1. 2H-AlN, Hf(Al)-C(N) complex, charge -1, spin 1/2, about Cs symmetry, nucleus: Al with 1 C at 1.90 Å and 3 N at 1.90 to 1.91 Å, 3.22 Å from the atom with the most spin: DFT-HSE06 ²⁷Al nuclear quadrupole coupling constant (NQCC) -7.27 MHz, quadrupolar asymmetry parameter ηQ 0.11, ∫(ρ↑ − ρ↓) dV over the atom's Voronoi cell 0.006 electrons, net s-electron spin within the atom's projector augmented-wave sphere 0.003 electrons, local p-channel spin population (PAW-sphere projection) 0.002 electrons